compound & space group & system & functional & remark & result \\
\hline
orthorhombic ZrMn₂Fe₄Sn₆ & Cmmm, orthorhombic & - & DFT-r2SCAN & - & net magnetic moment μ 0.0 μB/atom \\
tetragonal NiCu₄Ge (001) surface & P4/nmm, tetragonal & - & DFT-r2SCAN & - & H adsorption energy (r2SCAN) -0.20 eV; Cl adsorption energy (r2SCAN) -1.36 eV; r2SCAN adsorption energy of H relative to that of Cl 1.16 eV \\
cubic NaCu₃Mn₄O₁₂ & Im3̄, cubic & - & DFT-r2SCAN & - & E_f -1.6 eV atom⁻¹ \\
trigonal Mg₁₅Te₄Se₁₁ & P3m1, trigonal & - & DFT-r2SCAN & - & net magnetic moment μ 0.0 μB/atom \\
monoclinic palladium cobaltate & C2/m, monoclinic & - & r2SCAN+U & - & mean atomic volume 11 Å3/atom \\
Ca5La4Ge10 & Amm2 & (115) surface & DFT-r2SCAN & - & surface energy per unit area 0.7 J/m^2 \\
tetragonal SrCdSiS₄ & I4̄, tetragonal & - & r2SCAN+rVV10 & - & net magnetic moment μ 0.0 μB/atom \\
tetragonal CaPdO₂ (101) surface & P4/mmm, tetragonal & - & r2SCAN+rVV10 & perhaps lowered by a distortion & surface energy per unit area 1.1 J/m^2 \\